Computed values

Formula, Case, Method, Remark, Excess energy over the bulk monoclinic (P21/c) polymorph and free H2O molecules at 0 K [meV per cation]
M-phase (P21/c) HfO2 (001) film with 4 layers of metal ions and vacuum on both sides, with 2 H2O taken up on each face per 26 Å² cell, PBEsol on r²SCAN+rVV10 geometries, not checked against measurements, -58.0
a free-standing (-111) film of 3 cation layers cut from monoclinic (P21/c) ZrO2, with 4 H2O taken up on each face per 44 Å² cell, PBEsol on r²SCAN+rVV10 geometries, not checked against measurements, -224.9
a free-standing (010) film of 6 cation layers cut from non-polar orthorhombic (Pbcn) Hf0.5Zr0.5O2, "indexed on a 4.9 × 5.7 × 5.2 Å cell, Hf and Zr in alternate planes, with 1 H2O taken up on each face per 26 Å² cell", LDA on r²SCAN+rVV10 geometries, not checked against measurements; it may have no barrier to the lower form; only metastable, 335.8